Mo<sub>2</sub>Sn<sub>3</sub>Pb [Fmm2] was studied in DFT-HSE06, where its D(E) averaged from about 0.2 eV below to about 0.2 eV above E<sub>F</sub> equals 0.277 states/eV per atom.
LaCo<sub>2</sub>Si<sub>2</sub> [I4/mmm] (on the lattice of LaOs2Si2) was studied in DFT-HSE06, where its D(E) averaged from about 0.2 eV below to about 0.2 eV above E<sub>F</sub> equals 0.282 states/eV per atom, its spin polarization near E<sub>F</sub> equals 3.18 % and its highest spin magnetic moment among all atomic sites equals 1.802 μB.
Within DFT-r2SCAN, YZnSn<sub>2</sub> [P4/nmm] (+1% biaxial strain in the (001) plane) is found to have a D(E) averaged from about 0.2 eV below to about 0.2 eV above E<sub>F</sub> of 0.378 states/eV per atom, a ΔE vs. the undeformed cell of 1.729 meV per atom and an average in-plane normal stress (+ tensile, − compressive) of 1.249 GPa.
Sb<sub>2</sub>B<sub>3</sub>P<sub>4</sub>As [R3m] was studied in DFT-r2SCAN, where its D(E) averaged from about 0.2 eV below to about 0.2 eV above E<sub>F</sub> equals 0.255 states/eV per atom.
Within DFT-HSE06, CoNi<sub>3</sub>Pt<sub>2</sub> [P3m1] is found to have a D(E) averaged from about 0.2 eV below to about 0.2 eV above E<sub>F</sub> of 0.344 states/eV per atom, a spin polarization near E<sub>F</sub> of -19.18 % and a highest spin magnetic moment among all atomic sites of 2.027 μB.
TiIrCoAl [F-43m] (at 4 GPa) was studied in DFT-PBEsol (remark: doubtful: the average over energy may be far from the value at the Fermi level itself, and can even change the other way), where its D(E) averaged from about 0.2 eV below to about 0.2 eV above E<sub>F</sub> equals 0.393 states/eV per atom and its spin polarization near E<sub>F</sub> equals 67.28 %.
Within DFT-HSE06, NbWB<sub>2</sub> [Amm2] is found to have a D(E) averaged from about 0.2 eV below to about 0.2 eV above E<sub>F</sub> of 0.301 states/eV per atom and a mean magnitude of the group velocity on the Fermi surface of 7.173 10⁵ m/s.
Within DFT-r2SCAN, Sr2Ru2NiIrAs4 [C222] (-1.2% biaxial strain in the (010) plane) is found to have a D(E) averaged from about 0.2 eV below to about 0.2 eV above E<sub>F</sub> of 0.511 states/eV per atom, a ΔE vs. the undeformed cell of 2.812 meV per atom and an average in-plane normal stress (+ tensile, − compressive) of -1.934 GPa.